Compound, Space group, Theory, Remark, Result
CaRhGeSi2, I4mm, PET-OMAD-S (machine-learned potential), -, GH 29.20 GPa; modulus of elasticity (Hill average) 79.67 GPa; elastic stiffness constant C11 113.7 GPa; elastic stiffness constant C12 90.28 GPa; elastic stiffness constant C13 77.38 GPa; elastic stiffness constant C33 169.8 GPa
Sr2FeRuO6, Fm-3m, PBEsol, doubtful, GH 82.23 GPa; modulus of elasticity (Hill average) 209.4 GPa; mixing energy relative to SrFeO3 and SrRuO3 in the Pm-3m structure 1.896 meV/atom; Poisson's ratio from the Hill-averaged bulk and shear moduli 0.273; longitudinal wave velocity of the polycrystalline aggregate 6.546 km s⁻¹; transverse acoustic velocity vT in polycrystalline form 3.656 km s⁻¹
P2WO8, P-3m1, rVV10, -, GH 59.56 GPa; modulus of elasticity (Hill average) 143.1 GPa; elastic stiffness constant C11 260.9 GPa; elastic stiffness constant C12 87.88 GPa; elastic stiffness constant C13 38.84 GPa
Zr4In2N, I41/amd, SevenNet-l3i5 (machine-learned potential), -, GH 37.01 GPa; modulus of elasticity (Hill average) 100.2 GPa; elastic stiffness constant C11 189.8 GPa; elastic stiffness constant C12 91.33 GPa; elastic stiffness constant C13 88.65 GPa; elastic stiffness constant C33 131.1 GPa
W2Mo2S2Te5Se, Cm, PET-OMat-S+D3(BJ) (machine-learned potential), -, GH 28.97 GPa; modulus of elasticity (Hill average) 72.30 GPa; maximum phonon frequency at Γ (simulation cell) 375.0 1/cm; mixing energy relative to WMoSSe3 and WMoSTe3 in the Pm structure 1.564 meV/atom; Poisson's ratio from the Hill-averaged bulk and shear moduli 0.248
LuCuIn, P-62m, MACE-MPA-0 (machine-learned potential), doubtful: the cell is unstable against strain in DFT, GH 34.85 GPa; modulus of elasticity (Hill average) 91.35 GPa; elastic stiffness constant C11 130.8 GPa; elastic stiffness constant C12 40.85 GPa; elastic stiffness constant C13 73.38 GPa; elastic stiffness constant C33 89.08 GPa
LaIrAuGa2, P4/nmm, MACE-MPA-0 (machine-learned potential), -, GH 14.93 GPa; modulus of elasticity (Hill average) 42.50 GPa; elastic stiffness constant C11 127.0 GPa; elastic stiffness constant C12 52.59 GPa; elastic stiffness constant C13 96.61 GPa; elastic stiffness constant C33 125.6 GPa
ZrPd2Zn2, P4/mbm, PBEsol, -, GH 56.95 GPa; modulus of elasticity (Hill average) 152.0 GPa; elastic stiffness constant C11 221.2 GPa; elastic stiffness constant C12 141.8 GPa; elastic stiffness constant C13 95.81 GPa; elastic stiffness constant C33 268.8 GPa
CaPtO3, P6322, PBEsol, -, GH 45.48 GPa; modulus of elasticity (Hill average) 119.3 GPa; elastic stiffness constant C11 131.7 GPa; elastic stiffness constant C12 71.78 GPa; elastic stiffness constant C13 68.29 GPa; elastic stiffness constant C33 337.6 GPa
LiAg3Hg2Si2Se8, P1, PET-MAD-S 1.6 (machine-learned potential), -, GH 12.44 GPa; modulus of elasticity (Hill average) 34.12 GPa; maximum phonon frequency at Γ (simulation cell) 412.9 1/cm; mixing energy relative to Li2HgSiSe4 and Ag2HgSiSe4 in the Pmn21 structure 1.073 meV/atom; Poisson's ratio from the Hill-averaged bulk and shear moduli 0.371; longitudinal wave velocity of the polycrystalline aggregate 3.240 km s⁻¹
RhPt2Zn, R-3m, MACE-MPA-0 (machine-learned potential), -, GH 78.98 GPa; modulus of elasticity (Hill average) 211.2 GPa; elastic stiffness constant C11 341.2 GPa; elastic stiffness constant C12 162.6 GPa; elastic stiffness constant C13 145.2 GPa; elastic stiffness constant C33 358.8 GPa
Cs4Ta3BiO12, Im-3m, MACE-MPA-0 (machine-learned potential), -, GH 78.48 GPa; modulus of elasticity (Hill average) 183.8 GPa; elastic stiffness constant C11 192.4 GPa; elastic stiffness constant C12 43.63 GPa; elastic stiffness constant C44 81.31 GPa; maximum phonon frequency at Γ (simulation cell) 696.5 1/cm
IrRh2Ni2Al5, P4/mmm, PET-OMat-S (machine-learned potential), -, GH 81.40 GPa; modulus of elasticity (Hill average) 212.6 GPa; elastic stiffness constant C11 269.1 GPa; elastic stiffness constant C12 123.9 GPa; elastic stiffness constant C13 158.3 GPa; elastic stiffness constant C33 226.2 GPa
VSnO4, Cmmm, PBEsol, -, GH 105.9 GPa; modulus of elasticity (Hill average) 274.0 GPa; highest spin magnetic moment among all atomic sites 0.852 μB; Poisson's ratio from the Hill-averaged bulk and shear moduli 0.293; longitudinal wave velocity of the polycrystalline aggregate 7.824 km s⁻¹; transverse acoustic velocity vT in polycrystalline form 4.231 km s⁻¹
Y8Ag2Ga, C2/m, MACE-MPA-0 (machine-learned potential), -, GH 19.17 GPa; modulus of elasticity (Hill average) 51.30 GPa; Poisson's ratio from the Hill-averaged bulk and shear moduli 0.338; longitudinal wave velocity of the polycrystalline aggregate 3.802 km s⁻¹; transverse acoustic velocity vT in polycrystalline form 1.880 km s⁻¹; Debye temperature ΘD from the average sound velocity 207.5 K
Fe2PtCo6, C2/m, EAM (force field), -, GH 40.20 GPa; modulus of elasticity (Hill average) 112.0 GPa; maximum phonon frequency at Γ (simulation cell) 299.1 1/cm; Poisson's ratio from the Hill-averaged bulk and shear moduli 0.393; longitudinal wave velocity of the polycrystalline aggregate 4.623 km s⁻¹; transverse acoustic velocity vT in polycrystalline form 1.944 km s⁻¹
wurtzite-derived zinc antimony nitride, -, PBEsol, -, GH 66.08 GPa; modulus of elasticity (Hill average) 172.2 GPa; Poisson's ratio from the Hill-averaged bulk and shear moduli 0.303; longitudinal wave velocity of the polycrystalline aggregate 6.078 km s⁻¹; transverse acoustic velocity vT in polycrystalline form 3.232 km s⁻¹; Debye temperature ΘD from the average sound velocity 458.6 K
NaPb4B3N6, Im-3m, PET-OMAD-S (machine-learned potential), -, GH 50.34 GPa; modulus of elasticity (Hill average) 123.9 GPa; elastic stiffness constant C11 168.7 GPa; elastic stiffness constant C12 30.52 GPa; elastic stiffness constant C44 40.66 GPa; maximum phonon frequency at Γ (simulation cell) 1636 1/cm
Zr4InC2S, P-6m2, SevenNet-0 (machine-learned potential), -, GH 49.19 GPa; modulus of elasticity (Hill average) 130.9 GPa; elastic stiffness constant C11 191.2 GPa; elastic stiffness constant C12 86.95 GPa; elastic stiffness constant C13 101.0 GPa; elastic stiffness constant C33 199.9 GPa
Ti2MoCo3Si3, Amm2, PET-OMat-S (machine-learned potential), -, GH 96.51 GPa; modulus of elasticity (Hill average) 248.9 GPa; Poisson's ratio from the Hill-averaged bulk and shear moduli 0.289; longitudinal wave velocity of the polycrystalline aggregate 7.080 km s⁻¹; transverse acoustic velocity vT in polycrystalline form 3.854 km s⁻¹; Debye temperature ΘD from the average sound velocity 546.4 K
ilmenite-type zinc metasilicate, R-3, SevenNet-0 (machine-learned potential), -, GH 52.79 GPa; modulus of elasticity (Hill average) 144.3 GPa; elastic stiffness constant C11 388.4 GPa; elastic stiffness constant C12 159.6 GPa; elastic stiffness constant C13 81.60 GPa; elastic stiffness constant C33 259.1 GPa
Cd2ZnS2Te, Imm2, Stillinger-Weber (force field), -, GH 32.85 GPa; modulus of elasticity (Hill average) 84.27 GPa; Poisson's ratio from the Hill-averaged bulk and shear moduli 0.282; longitudinal wave velocity of the polycrystalline aggregate 4.587 km s⁻¹; transverse acoustic velocity vT in polycrystalline form 2.526 km s⁻¹; Debye temperature ΘD from the average sound velocity 283.3 K
ZrTi2Ni4Ge4, Imm2, MACE-MPA-0 (machine-learned potential), -, GH 76.02 GPa; modulus of elasticity (Hill average) 195.8 GPa; maximum phonon frequency at Γ (simulation cell) 291.5 1/cm; mixing energy relative to Zr3Ni4Ge4 and Ti3Ni4Ge4 in the Immm structure 11.42 meV/atom; Poisson's ratio from the Hill-averaged bulk and shear moduli 0.288; longitudinal wave velocity of the polycrystalline aggregate 5.857 km s⁻¹
HfTaSb2, P21, PET-OMat-S (machine-learned potential), -, GH 51.72 GPa; modulus of elasticity (Hill average) 136.0 GPa; maximum phonon frequency at Γ (simulation cell) 202.3 1/cm; mixing energy relative to HfSb and TaSb in the P213 structure 2.905 meV/atom; Poisson's ratio from the Hill-averaged bulk and shear moduli 0.315; longitudinal wave velocity of the polycrystalline aggregate 4.023 km s⁻¹